Calculated properties

Formula, Symmetry, Theory, Remark, Alloy formation enthalpy from the I-4 parent compounds AuCuIn2Te4 and AuCuAl2Te4 [meV/atom]
Au2Cu2AlIn3Te8, C2, CAM-B3LYP, doubtful: it includes the strain energy of another functional's geometry, 4.288